Within HSE06 (partly with r2SCAN force constants) + T-matrix and Boltzmann transport, interstitial Si in zinc-blende BP (F-43m) (neutral, 1e20 defects/cm³) (remark: the same calculation in r2SCAN missed its lab check; from a small supercell, whose images affect the defect strongly) is found to have a mode-averaged phonon-defect scattering rate at 1.5 THz with only the interatomic force constants (IFCs) perturbed of 0.095 ns⁻¹, a mode-averaged phonon-defect scattering rate at 2 THz with only the interatomic force constants (IFCs) perturbed of 0.32 ns⁻¹, a mode-averaged phonon-defect scattering rate at 3 THz with only the interatomic force constants (IFCs) perturbed of 2.1 ns⁻¹, a mode-averaged phonon-defect scattering rate at 4 THz with only the interatomic force constants (IFCs) perturbed of 10 ns⁻¹, a mode-averaged phonon-defect scattering rate at 6 THz with only the interatomic force constants (IFCs) perturbed of 170 ns⁻¹ and a mode-averaged phonon-defect scattering rate at 8 THz with only the interatomic force constants (IFCs) perturbed of 120 ns⁻¹.
the first intermediate in the aqueous cleavage of the Sb-O bond of Sb(OH)2-OSb(OH)2 (a cluster model of the native oxide of a III-V compound of Sb) by acid hydrolysis with H3O⁺ (3 further explicit waters, etchant at 1 mol/L, associative path; at this point: adduct) was studied in ωB97M-V/SMD//B3LYP-D4, where its Sb-O Wiberg bond order (bond to the leaving group) equals 0.68, its IAO partial charge of the central Sb equals 1.62 e and its IAO partial charge of the leaving oxygen atom equals -0.98 e.
Within r2SCAN on HSE06 geometries, interstitial N (N_i) in beta-trisilicon tetranitride (P6_3/m) (charge -2, spin 1/2, about C1 symmetry, nucleus: N with 3 Si at 1.76 to 1.83 Å, part of the defect and with the most spin) (remark: this charge is never the stable one) is found to have a ¹⁴N NQCC of 2.87 MHz and a net spin within the atom's Voronoi cell of 0.512 electrons.
the atomic Cl adsorbate on the Pd(111) slab (1.7 Cl atoms/nm², most stable site) was studied in rev-vdW-DF2, where its height h of Cl above the top atoms of the bare surface equals 1.79 angstrom, its closest chlorine–palladium contact distance equals 2.43 angstrom and its net charge on chlorine (Bader partitioning) equals -0.33 e.
Within r2SCAN, an additional copper atom in the amorphous AlN matrix (charge +1, mean over cells) (remark: not checked against measurements; a learned potential made the glass; a lower path may be missing) is found to have a diffusion barrier for 10 Å of travel starting at the global-minimum site of 2.59 eV.
Within r2SCAN, an O vacancy with two H inside, in amorphous InZnO (cation ratio In:Zn = 1:2) (remark: a learned potential made the glass; not checked against measurements; the RPA puts such levels lower in energy) is found to have a std. dev. of the charge-state transition level ε(+2/0) over sites of 0.16 eV and a σ[ε(+2/0)] over sites, any downhill hops included for each charge state of 0.17 eV.
Ce-doped antipolar orthorhombic Pbca Hf0.5Zr0.5O2 with 9.38% of the cation sites occupied by Ce (stress-free, one quasi-random Zr15Hf14Ce3O64 cell) was studied in r2SCAN+rVV10, where its ECN of Ce equals 6.8, its mean bond distance of Ce to its bonded neighbours equals 2.266 angstrom, its ECN of Hf equals 6.9, its mean bond distance of Hf to its bonded neighbours equals 2.139 angstrom, its ECN of Zr equals 6.8 and its mean bond distance of Zr to its bonded neighbours equals 2.152 angstrom.
The reaction Si-F + H2O → Si-OH + HF of one molecule with one Si-F bond in fluorosilicate glass (SiOF) with 7% F (modelled as Si36F8O68) (at one 1.58 Å bond picked as typical, with the attacked Si bonded to F at 1.58, O at 1.60, O at 1.62 and O at 1.62 Å, and the leaving F to 1 Si, before the molecule comes) was studied in r2SCAN+rVV10 (remark: the glass is a bond-switching model), where its Bader atomic charge Q of the attacked silicon centre equals 3.28 e and its QTAIM charge of the leaving F atom equals -0.84 e.